DFT results

When the (-121) surface of Hg3(BF4)2F4 [P-1] is calculated with HSE06, as a correction to r²SCAN+rVV10, the ionisation energy by HSE06 is 9.48 eV and the electron affinity by HSE06 at the most stable face is 5.76 eV.
We ran HSE06, as a correction to r²SCAN+rVV10 on the AlTe(0001) surface [P6̄m2] and found that its ionisation energy by HSE06 is 4.78 eV and its electron affinity by HSE06 is 3.56 eV.
When the Hg₂ZnTe₃(010) surface [Cc] is calculated with HSE06, as a correction to r²SCAN+rVV10 (remark: about 0.3 eV less on a face of like energy), the ionisation energy by HSE06 is 5.28 eV and the electron affinity by HSE06 at the most stable face is 4.50 eV.
We ran HSE06, as a correction to r²SCAN+rVV10 on the K₂LuHfO₃N(001) surface [Pnma] and found that its ionisation energy by HSE06 is 1.74 eV and its electron affinity by HSE06 is -2.32 eV.
When the (001) surface of KInSe2 [C2/c] (atoms: as cut, against: water) is calculated with HSE06, as a correction to r²SCAN+rVV10, the ionisation energy by HSE06 is 5.73 eV and the electron affinity by HSE06 is 3.20 eV.
When the NiV₂O₆(201̄) surface [C2/m] is calculated with HSE06, as a correction to r²SCAN+rVV10, the ionisation energy by HSE06 is 9.94 eV and the electron affinity by HSE06 is 6.40 eV.
We ran HSE06, as a correction to r²SCAN+rVV10 on the Sr₂ZnIrO₆(100) surface [I4/m] (remark: about 1.1 eV less on a face of like energy) and found that its ionisation energy by HSE06 is 6.84 eV and its electron affinity by HSE06 at the most stable face is 5.11 eV.
We ran HSE06, with the vacuum from r²SCAN+rVV10 on the GaSn₃I₅Cl₄(0001) surface [P3̄] and found that its ionisation energy by HSE06 is 7.76 eV and its electron affinity by HSE06 at the most stable face is 5.08 eV.
We ran HSE06, as a correction to r²SCAN+rVV10 on the Zn₂TiO₄(213̄1) surface [R3̄] (against: CdTe) and found that its ionisation energy by HSE06 is 8.25 eV and its electron affinity by HSE06 is 3.12 eV.
When the (11-20) surface of Cd(OH)Cl [R3m] (against: Si) is calculated with HSE06, as a correction to r²SCAN+rVV10, the ionisation energy by HSE06 is 7.93 eV and the electron affinity by HSE06 is 3.91 eV.
We ran HSE06, as a correction to r²SCAN+rVV10 on the V₂O₅·3H₂O(001) surface [P1] and found that its ionisation energy by HSE06 is 9.66 eV.
We ran HSE06, with the vacuum from r²SCAN+rVV10 on the CuNbF₈(001) surface [P1̄] and found that its ionisation energy by HSE06 is 11.77 eV and its electron affinity by HSE06 at the most stable face is 7.93 eV.
We ran HSE06, as a correction to r²SCAN+rVV10 on the Rb₂LiAlAs₂(120) surface [Pmmn] (remark: about 0.5 eV less on a face of like energy; a learned potential puts a cut that couldn't be used 0.06 J/m² lower) and found that its ionisation energy by HSE06 is 3.11 eV and its electron affinity by HSE06 at the most stable face is 2.06 eV.
We ran HSE06, as a correction to r²SCAN+rVV10 on the DyAlO₃ perovskite(010) surface (against: CdTe) (remark: about 0.4 eV less on a face of like energy; 4f levels left out) and found that its ionisation energy by HSE06 is 7.88 eV and its electron affinity by HSE06 is 0.43 eV.
We ran HSE06, as a correction to r²SCAN+rVV10 on the (100) surface of CdGeN2 [Pna21] and found that its ionisation energy by HSE06 is 6.40 eV and its electron affinity by HSE06 is 4.09 eV.
We ran HSE06, as a correction to r²SCAN+rVV10 on the Cs₈BaNi₅Te₁₀(110) surface [Cm] (remark: from the mean of two faces 0.4 eV apart) and found that its ionisation energy by HSE06 is 3.29 eV and its electron affinity by HSE06 at the most stable face is 1.73 eV.